Calculated properties

revPBE0 run on double perovskite Ba₂YOsO₆ (remark: not the ground state) finished: calculated maximum gap around the Fermi energy = 2.657 eV, calculated energy separation between the highest filled and lowest empty states = 2.657 eV
optPBE-vdW run on rock-salt tantalum monocarbide, Si_C center, on 1 of 27 sublattice sites finished: substitution energy E_sub = 3.76 eV
TASK run on titanium dibromide (C2/m), sheet, 4L finished: calculated lowest direct band-gap energy E_dir = 0.420 eV
HSE06 run on SrNi₃Ge₂ (P6₃/mmc) (remark: doubtful: it includes the strain energy of another functional's geometry) finished: ΔHf = -0.46 eV/atom
r2SCAN run on InGaTe₃ (P2₁/c), Si_Ga center, on 1 of 8 sublattice sites finished: lattice constant a = 7.547 Å, cell length b = 8.170 Å, cell parameter along the c axis = 13.42 Å, mean dopant-site bond length (CN = 4) = 2.550 Å, change in cell volume per atom = -0.577 %
AM05 run on Cs2RuCl6 (Fm-3m), (110) surface, 14.3 Å film finished: magnetic moment = 0.22 μ_B/atom
PBEsol run on Sr₂Mg₂Sb₃ (P1̄), neutral Vac_Sr center (11-fold site), vs. pure elements, 28 atoms/cell finished: energy of formation = 3.95 eV
HSE06 run on MoRh2Co (Pmm2) finished: calculated E_gap = 0.00 eV
r2SCAN run on ordered AlAs₀.₆₂₅Sb₀.₃₇₅ (P1), Te_Sb center (site 3 of 3), on 1 of 6 sublattice sites finished: substitution energy E_sub = 0.54 eV
rev-vdW-DF2 run on Hf₃Zr₃MnSn₂ (P6̄2m) finished: electronic density of states near the Fermi level (within about 0.4 eV) = 1.021 states/eV per atom
HSE06 run on ZrIrAs (P6̄2m), (101̄0) face, 17.0 Å thick layer finished: vacuum work function = 3.63 eV
LDA run on Al₃N₂P (Cm), neutral P_Al center (site 5 of 6), vs. pure elements, 36 atoms/cell finished: energy of formation = 3.24 eV
optB88-vdW+U run on thoreaulite (Ta₂SnO₆), Cr_Ta center, on 1 of 8 sublattice sites finished: net magnetic moment of the simulation cell (spin only) = 1.047 μB, highest spin magnetic moment among all atomic sites = 2.000 μB
LDA run on Cs₂AgNbS₄ (P1̄), Pb_Ag center, on 1 of 4 sublattice sites (remark: doubtful: it includes the strain energy of another functional's geometry) finished: substitution energy E_sub = 1.57 eV
PET-OMat-S (machine-learned potential) run on V₂CrMn (P4/mmm), Mo_Mn center, on 1 of 8 sublattice sites finished: substitution energy E_sub = 0.73 eV
AM05 run on cesium hexachloroosmate (Fm3̄m), (110) face, 10.8 Å thick layer finished: calculated E_gap = 0.00 eV
AM05 run on Mg₂Rh₅GaB₂ (P4/mbm), Cl_B center, on 1 of 8 sublattice sites (remark: doubtful: it includes the strain energy of another functional's geometry) finished: substitution energy E_sub = 4.36 eV
r2SCAN run on Cs₂BaSn₂S₄ (C2/m), (010) face, 4.1 Å thick layer finished: ionization energy = 4.05 eV
r²SCAN+rVV10 run on Sc₅CoAg₄ (P4/mmm) finished: magnetic moment = 0.06 μ_B/atom
r2SCAN run on ordered Sn₀.₅Ge₀.₅ (P6₃/mmc), (0001) face, H-capped slab of thickness 7.1 Å finished: ionization energy = 4.71 eV
PBEsol run on TaWMo₁₄ (P4/mmm), neutral Ta_Mo center (site 2 of 5), vs. pure elements, 32 atoms/cell finished: energy of formation = -0.55 eV
PBEsol run on MgFe₄Rh₅ (P4/mmm) finished: electronic density of states near the Fermi level (within about 0.2 eV) = 0.721 states/eV per atom, spin polarization near the Fermi level = -62.23 %, isotropic shear modulus μ (Hill approximation) = 88.79 GPa, VRH Young's modulus = 230.9 GPa, elastic stiffness constant C11 = 276.8 GPa, elastic stiffness constant C12 = 159.0 GPa
r2SCAN run on luzonite (Cu₃AsS₄), Si_As center, on 1 of 4 sublattice sites finished: electronic density of states near the Fermi level (within about 0.4 eV) = 0.336 states/eV per atom
HSE06 run on La₂Ir₄CuGa₃ (P4̄m2), neutral La_Ga center (4-fold site), vs. pure elements, 30 atoms/cell (remark: doubtful: it includes the strain energy of another functional's geometry) finished: energy of formation = 0.58 eV
r2SCAN run on FeAg2CuO4 (P2/m), neutral O interstitial, 32-atom cell, from the pure elements (remark: doubtful) finished: energy of formation = 1.98 eV
PBEsol run on stannite Cu2CdSiTe4 (I-42m), Ga substituting for Cu, 1 in 8 finished: calculated energy separation between the highest filled and lowest empty states = 0.000 eV
HSE06 run on Ge11Si (P1) finished: calculated maximum gap around the Fermi energy = 0.804 eV, calculated energy separation between the highest filled and lowest empty states = 0.804 eV
PET-OMat-S (machine-learned potential) run on Rb3TiCl6 (R-3) finished: elastic stiffness constant C44 = 4.25 GPa, max. Γ phonon freq. (computed cell) = 271.8 1/cm, VRH Poisson's ratio = 0.360, polycrystalline longitudinal elastic wave velocity vl = 2.794 km s⁻¹, transverse elastic wave velocity in the polycrystal = 1.305 km s⁻¹, elastic-constant Debye temperature TD = 135.8 K
HSE06 run on HfIrCuAl (F4̄3m) finished: electronic density of states near the Fermi level (within about 0.4 eV) = 0.492 states/eV per atom
r2SCAN run on Pt₅AgSi (P4/mmm), neutral Vac_Pt center (11-fold site), supercell of 28 atoms finished: maximum displacement of a host atom from its unrelaxed position = 0.102 Å
HISS run on Y₂IrGa₃ (P6₃/mmc), Ge_Ga center, on 1 of 18 sublattice sites finished: electronic density of states near the Fermi level (within about 0.4 eV) = 0.367 states/eV per atom
PBEsol run on sodium hydride (Fm3̄m), (001) face, 14.3 Å thick layer finished: E_vac − E_CBM = 0.92 eV